First-principles data

Niobium on the hafnium site next to fluorine in an interstitial position in monoclinic hafnium oxide (P2₁/c, #14) (charge -1, spin 1/2, about C1 symmetry, nucleus: Hf with 7 O at 2.04 to 2.26 Å, 3.44 Å from the atom with the most spin) was studied in PBEsol on HSE06 geometries (remark: hardly checked against measurements for such a metal; the isotropic part lacks core polarization), where its isotropic hyperfine coupling constant of ¹⁷⁷Hf equals 15.7 MHz and its ¹⁷⁷Hf anisotropic hyperfine parameter b (A∥ = a + 2b) equals -0.43 MHz.